Calculated properties

At the r²SCAN level, an In atom (with a share of the trapped electrons; neighbours O at 2.07, 2.15 and 2.34 Å; H at 2.00 Å; nearest metal In at 2.92 Å; 1.66 Å from the defect) at an O vacancy with one H 2.1 Å away (charge -1; as H on metal; the missing O was bonded to 3 In and 1 Zn; the metals nearest to the vacant site are In at 1.6 Å, In at 1.8 Å, Zn at 2.4 Å, In at 2.8 Å and In at 3.5 Å) in amorphous In-Ga-Zn oxide (In:Ga:Zn = 10:1:1) (remark: a learned potential made the glass; it may ionize in a larger cell; metals trap two of the electrons, and in HSE06 such forms are almost never as stable as charge +1) shows an increase in s-electron count within the atomic sphere relative to the same atom without the defect of 0.09. According to HSE06, W on Al's site in wurtzite AlN (P63mc) (charge +2, spin 1/2, about Cs symmetry, nucleus: Al with 4 N at 1.86 to 1.95 Å, 3.21 Å from the atom with the most spin, mean of 2 alike) (remark: the isotropic part lacks core polarization) has an a_iso(²⁷Al) of 8.91 MHz and a ²⁷Al dipolar hyperfine coupling b (A∥ = a_iso + 2b) of 1.07 MHz. At the LAK on r2SCAN geometries level, an O atom (bonded to 1 In and 3 Zn; 3.91 Å from the defect) at interstitial H (charge +1; as a hydroxyl; nearest metals Zn at 2.4 Å, Zn at 2.6 Å, Zn at 2.6 Å, Zn at 2.8 Å and Zn at 2.9 Å) in amorphous In-Zn-O with In:Zn = 1:5 (remark: such values missed their lab check; a learned potential made the glass; includes a lasting rearrangement of the glass) shows a ¹⁷O NMR quadrupolar coupling parameter C_Q of -2.11 MHz. At the r2SCAN-D4//ωB97X-D3(BJ) level, the gas-phase dissociative electron attachment e⁻ + SiCl3(hfac) → SiCl2(hfac)⁻ + Cl (hfac: hexafluoroacetylacetonato) (remark: not checked against measurements) shows a thermodynamic energy threshold E_thr at 0 K of 0.18 eV. According to optB88-vdW//rev-vdW-DF2, AlHF2 on Pt(111) (remark: the same calculation in rev-vdW-DF2 missed its lab check) has an adsorption energy, with more negative values meaning stronger binding of -0.97 eV and a formation energy with Al(s), HF(g) and H2(g) as reference states of -3.46 eV. According to r²SCAN, a Hf atom (bonded to 6 O at 2.02 to 2.71 Å and 1 N at 2.14 Å; bonded to the added N; 3.0 Å into the orthorhombic Hf0.5Zr0.5O2 from the electrode's outer plane that the polarization points away from) at N on O's site (1.3 Å outside the electrode's outer plane that the polarization points away from) in a stack of orthorhombic Hf0.5Zr0.5O2 between W(001) electrodes with 6.0 more O per nm² (remark: one small model of the interface; the stack has a lower, rebuilt form) has a Bader charge on Hf in the ground state of 2.67 e and an electron gain Δn at the core-hole site (bands within ~1 eV of EF) of 0.22. According to r2SCAN+rVV10, a surface N atom (bonded to 2 H, and to O of the adsorbate; accepting an H bond from N, donating an H bond to N; 0.5 Å above the adsorbate-free surface's top heavy atom) beside reacted atomic O (turned into H2NO (with NH2 from the slab, on Ga)) on GaN(10-10) slab with each top Ga terminated by a single NH2 and each top N by a single H (coverage 1.01 per nm²) (remark: other products may be lower) has a distance from N to its nearest bonded H neighbour of 1.02 Å, a largest bonded N–H distance of 1.03 Å, a bond length between surface N and adsorbate O of 1.45 Å, a H···A hydrogen-bond length (accepted from N) of 1.89 Å and a d(H···N) of the donated H-bond of 2.08 Å. At the LAK on r2SCAN geometries level, an O atom (bonded to 1 Ga and 3 Zn; 3.89 Å from the defect) at an O vacancy with one H 2.5 Å away (charge -1; as H on metal; the missing O was bonded to 1 Ga and 2 Zn; the metals nearest to the vacant site are Zn at 1.3 Å, Ga at 1.7 Å, Ga at 2.8 Å, Zn at 2.9 Å and Zn at 3.4 Å) in In-Ga-Zn oxide (amorphous, 1:3:6 metal atomic ratio) (remark: such values missed their lab check; a learned potential made the glass; metals trap two of the electrons, and in HSE06 such forms are almost never as stable as charge +1) shows a ¹⁷O NMR quadrupolar coupling parameter C_Q of 2.92 MHz. According to ωB97M-V/SMD//B3LYP-D4, the second transition state in the aqueous oxidation of the Ge-Si bond of GeH(SiH3)2-SiH3 (a cluster model of SiGe) by H2O2 with NH3 (3 further explicit waters, etchant at 1 mol/L, its parts already together, multistep oxidation; at this point: Ge-O forms, Ge-Si breaks, O-O breaks and 2 H transfers) has a Wiberg bond order between the central Ge and the leaving Si of 0.40, a q_IAO(central Ge) of -0.31 e, a leaving Si atom charge (IAO) of 0.83 e and a Wiberg bond order (WBO) of the forming germanium–oxygen bond of 0.12. At the CCSD(T)//ωB97X-D3(BJ) level, the protolytic elimination of HCl from WO2Cl2 + CH3CH2OH to form WO2(CH3CH2O)Cl in the gas phase (remark: the same calculation in ωB97M-V missed its lab check on transition metals' reaction enthalpies) shows a reaction enthalpy ΔHr (298 K) of -7.4 kJ/mol. According to r2SCAN+rVV10//rev-vdW-DF2, the decomposition step of surface-bound cyclic C(CHO)CHCHCHCH to cyclic C(CO)CHCHCHCH plus adsorbed H on Rh(100) (remark: not checked against measurements) has a ΔrE for separately adsorbed species of 0.08 eV. According to r2SCAN+rVV10, TiBr4 on NH-terminated TiN(111), with 1 ML NH in the next-layer N sites (coverage 1.08 per nm², intact) (remark: not checked against measurements; an idealized termination) has an Ead (negative values indicate attraction to the surface) of -1.24 eV. At the PBEsol level, centrosymmetric orthorhombic (Pbcn) HfO2 with Y dopants on 12.5% and W dopants on 6.25% of the metal sites (stress-free, one quasi-random Hf26Y4W2O64 cell) (remark: not checked against measurements) shows a calculated band gap (counting any defect levels) of 2.88 eV. At the r²SCAN level, a zinc-for-aluminum substitution in ordered Ga0.25Al0.75P (P-43m) (an ordered alloy) (remark: this charge state isn't settled) shows a nearest-neighbour Zn–P distance, charge state 0 of 2.33 Å and a zinc displacement from the lattice site in the 0 charge state of 0.14 Å. At the r2SCAN+rVV10 level, an isolated slab with 8 metal-atom layers built from bulk P21/c Hf0.5Zr0.5O2 in the (011) orientation (Hf and Zr in alternate planes, with 1 NH3 taken up on each face per 38 Å² cell) (remark: not checked against measurements; sensitive to the arrangement of H) shows an average net cation charge from Bader analysis in cation layer 7, counted from the termination with the higher vacuum level of 2.65 e and an average net cation charge from Bader analysis in cation layer 8, counted from the termination with the higher vacuum level of 2.63 e. At the binary-encounter-Bethe (BEB) theory on G0W0 levels//ωB97X-D3(BJ) level, gaseous AuMe3(PMe3) (name: trimethyl(trimethylphosphine)gold) (remark: not checked against measurements) shows a kiz (Maxwellian, Te = 2 eV) of 1.2e-15 m³/s, a kiz (Maxwellian, Te = 3 eV) of 8.2e-15 m³/s, a kiz (Maxwellian, Te = 5 eV) of 4.8e-14 m³/s and a kiz (Maxwellian, Te = 10 eV) of 2.3e-13 m³/s.